Formula  Case  Functional  Remark  Result
gas-phase dissociation Pt(CO)2(py)⁻ (in loosely held pieces) → Pt(CO)2⁻ + pyridine  py: pyridine  ωB97M-V//ωB97X-D3(BJ)  not checked against measurements  ΔE of dissociation at 0 K 0.37 eV
amorphous In-Ga-Zn oxide (In:Ga:Zn = 10:1:1)  O atom (of a hydroxyl; neighbours In at 2.14 Å (which has 6 O), In at 2.25 Å (6 O), In at 2.30 Å (6 O); H at 0.989 Å; 0.99 Å from the defect) at interstitial H (charge +1; as a hydroxyl; nearest metals In at 2.4 Å, In at 2.6 Å, In at 2.7 Å, In at 2.8 Å and In at 3.1 Å)  r²SCAN with half a core hole  such values missed their lab check; a learned potential made the glass  O K-edge onset energy relative to that of the same atom in the defect-free cell 2.39 eV; O K-edge absorption centroid shift relative to the same atom without the defect 1.77 eV
nitrogen dangling bond with two Ga and one Al back-bond neighbors near the interface between Al2O3 and Al0.25Ga0.75N(0001)  1.1 Å into the Al0.25Ga0.75N from interface 2, the N face, (000-1), of Al0.25Ga0.75N against Al2O3, total charge 0, reaction: N-H → bare N + H on a nearby anion  RPBE + transition-state theory with a kT/h prefactor  one path at one site in one model; no saddle lies above both ends; not checked against measurements  log10 of the zero-point-energy-corrected forward reaction frequency in Hz (s⁻¹) at 125 °C -11.4; log10 of the zero-point-energy-corrected forward reaction frequency in Hz (s⁻¹) at 400 °C -1.2
Si(100)(2×1) with two H atoms per dimer (one on each Si)  etch step (*Si)2(*SiH)Si• + HCl(g) → (*Si)2(*SiH)SiCl + H(g) (the dangling bond taking Cl from HCl), 1.18 nm² supercell  r²SCAN+rVV10  -  length of the new silicon–chlorine bond in the reaction product 2.08 Å